First-principles data

formula, space group, system, method, result
ScNiIr, Imma, recoil-free γ-ray resonance absorption by iridium-193, r²SCAN, isomer shift at Ir nuclei with respect to a metallic Ir absorber 1.52 mm/s
NaCoFeF6, P-31c, -, r2SCAN+U, mean local plus induced spin moment per Co atom 3 μB; mean local plus induced spin moment per Fe atom 5 μB
Mn2Co5Ga3, R-3m, -, r²SCAN, shear modulus μ 93.0 GPa; Young's modulus 238 GPa; negative ratio of transverse to axial strain 0.28; D_calc 8.78 g cm⁻³; bulk modulus −V(∂P/∂V) 180 GPa; A^U 1.6
CaFeO(AsO4), P212121, -, r2SCAN+U, c-axis electron effective mass 44 m_0
V3Zn4, P21/m, -, r²SCAN, average V Bader charge 0.38 e; average Zn Bader charge -0.28 e
Rb2BaU2S7, I4/mmm, -, r2SCAN+rVV10, average Rb Bader charge 0.84 e; average Ba Bader charge 1.58 e; average U Bader charge 2.15 e; average S Bader charge -1.08 e
LiYSiO4, Pnma, -, HSE06, computed Eg^dir 6.68 eV; computed band-gap energy (incl. SOC) 6.64 eV
Li2Au5Cd, I4/mmm, -, r²SCAN, 5d-projected local density of states at the Fermi level per eV per gold atom 0.099; 4d-projected local density of states at the Fermi level per eV per cadmium atom 0.009
Mg2AsPO7, Cm, -, r²SCAN, D_calc 3.59 g cm⁻³
Sc4GeAs3, Pm-3m, -, r²SCAN, single-crystal elastic constant C11 195 GPa; single-crystal elastic constant C12 35.6 GPa; single-crystal elastic constant C44 34.3 GPa
PdBi2, Fm-3m, -, r2SCAN+rVV10, Pd 4d electron count per atom (filled states) 9.3; mean energy of the filled palladium 4d states measured from the Fermi level -3.26 eV; Bi 6s electron count per atom (filled states) 1.9; mean energy of the filled bismuth 6s states measured from the Fermi level -10.86 eV; Bi 6p electron count per atom (filled states) 3.1; mean energy of the filled bismuth 6p states measured from the Fermi level -3.17 eV
Sc3Zr2N4, R-3m, -, r²SCAN, unscreened free-carrier plasma energy ħω_p 3.51 eV; lowest unscreened intraband plasma energy over electric-field directions 1.64 eV; lowest plasmon energy ħω_pl 14.00 eV; quasi-static Q_LSPR (−ε1/ε2) at 633 nm 0.71; solar absorptance αs (opaque) 41 %; luminous transmittance T_lum for a 10 nm thin film 45 %